DFT results

Formula	Case	Functional	Remark	Result
the aqueous cleavage of the Si-N bond of SiF3-NHSi(CH3)3 (a cluster model of SiCN) by F⁻	3 further explicit waters, etchant at 1 mol/L, associative path	ωB97M-V/SMD//B3LYP-D4	this method missed its lab check	Gibbs free energy change for forming the third intermediate (adduct) from the isolated reactants at 25 °C -48.4 kJ mol⁻¹; ΔG(isolated reactants → Si–N cleavage TS4) at 25 °C -21.5 kJ mol⁻¹; relative Gibbs energy of the post-reaction complex (25 °C, separated reactants as zero) -42.1 kJ mol⁻¹
aqueous-phase reaction of H₂O₂ with the gallium silicate model cluster Ga(OH)₂(H₂O)–OSi(OH)₃ that breaks the Ga–O bond but preserves the O–O bond	3 additional explicit H₂O, etchant at 1 mol L⁻¹, path starting with binding of the new group at the metal center	PBE0-D3(BJ)/SMD//B3LYP-D4	this method missed its lab check; includes the metal's uptake of water; the metal may hold too few waters; forms with a further bridge, which can be much lower, were left out	Gibbs free energy of the third intermediate (bond intact, new non-water ligand on the metal) relative to the separated reactants at 25 °C 18.2 kJ mol⁻¹; ΔG(isolated reactants → Ga–O cleavage TS4) at 25 °C 36.2 kJ mol⁻¹; relative Gibbs energy of the post-reaction complex (25 °C, separated reactants as zero) 5.5 kJ mol⁻¹
hydrolysis of the Si-N bond of SiF₂-NH in ring SiF₂NH(SiH₂NH)₃, a cluster model of silicon nitride, in water	+3 explicit H2O, pure H2O, associative	r²SCAN-D4/SMD//B3LYP-D4	this method missed its lab check	Gibbs free energy change for forming the third intermediate (adduct) from the isolated reactants at 25 °C -1.4 kJ mol⁻¹; ΔG(isolated reactants → Si–N cleavage TS4) at 25 °C 12.4 kJ mol⁻¹; relative Gibbs energy of the post-reaction complex (25 °C, separated reactants as zero) -28.8 kJ mol⁻¹
reaction of the F⁻ anion with the silicon nitride model compound SiF₃-NHSiH₃ to break the Si–N bond under aqueous conditions	6 extra explicit H2O, [etchant] = 1 M, associative pathway	LC-ωPBE-D3(BJ)/SMD//B3LYP-D4	this method missed its lab check	Gibbs free energy change for forming the third intermediate (adduct) from the isolated reactants at 25 °C -9.2 kJ mol⁻¹; ΔG_IM4 relative to the sum of the isolated reactants (adduct, T = 25 °C) -65.2 kJ mol⁻¹; Gibbs free energy at 25 °C of the fifth transition structure (breaking Si–N bond) referenced to the infinitely separated reactants -38.9 kJ mol⁻¹; relative Gibbs energy of the post-reaction complex (25 °C, separated reactants as zero) -51.7 kJ mol⁻¹